Computed values

Calculations on orthorhombic ScMgCsF6 [Imma] with r2SCAN shifted to the HSE06 gap yield a threshold energy for direct absorption of 1 per micrometer of 8.88 eV, a calculated E_onset − E_g of 0.31 eV, a threshold energy for direct absorption of 10 per micrometer of 9.55 eV, a direct contribution to the absorption coefficient at 589 nm of 0.00 per μm and an ideal PCE at 0.5 μm absorber thickness (direct transitions only) of 0.0 %.
With DFT-r2SCAN, we obtain for La2Pd4Zn3Ga [P-4m2] an ε′(633 nm) of -6.3 and an ε_2 at 633 nm of 14.
With r2SCAN+U, we obtain for monoclinic VAs2O7 [P21] a mean Bader basin volume V_Bader of V of 6.8 Å^3, a mean Bader basin volume V_Bader of As of 7.7 Å^3 and a mean Bader basin volume V_Bader of O of 15.8 Å^3.
With DFT-r2SCAN, we obtain for monoclinic Pt2RuCoLa8 [P2/m] a mean Bader basin volume V_Bader of La of 30.7 Å^3, a mean Bader basin volume V_Bader of Co of 29.9 Å^3, a mean Bader basin volume V_Bader of Ru of 36.7 Å^3 and a mean Bader basin volume V_Bader of Pt of 39.6 Å^3.
With r2SCAN+rVV10, we obtain for monoclinic Rb6AtCl5 [C2/m] a Rb 4p PDOS per atom integrated over occupied states of 6.0, an occupied Rb 4p band center relative to the valence band maximum of -9.21 eV, an At 6p PDOS per atom integrated over occupied states of 5.7, an occupied At 6p band center relative to the valence band maximum of -0.10 eV, a Cl 3p PDOS per atom integrated over occupied states of 5.8 and an occupied Cl 3p band center relative to the valence band maximum of -1.26 eV.
Calculations on SrAl3 [P63/mmc] with DFT-r2SCAN yield an imaginary part of the interband dielectric function at 0.5 eV of 76, an imaginary part of the interband dielectric function at 0.75 eV of 26, an imaginary part of the interband dielectric function at 1 eV of 14, an imaginary part of the interband dielectric function at 1.25 eV of 12, an imaginary part of the interband dielectric function at 1.5 eV of 14 and an imaginary part of the interband dielectric function at 2 eV of 21.
Calculations on C6H6O3 [P-1] with r2SCAN + spin-orbit coupling yield a valence-band spin splitting of 0.00 meV, a valence-band linear Rashba/Dresselhaus spin-splitting coefficient of 0.00 eV Å, a spin-orbit-induced spin splitting in the conduction band of 0.00 meV and a spin-splitting parameter α of the conduction band of 0.00 eV Å.
Calculations on monoclinic WV2Te6 [C2/m] with r2SCAN+rVV10 yield a single-crystal elastic constant C46 of 10.5 GPa.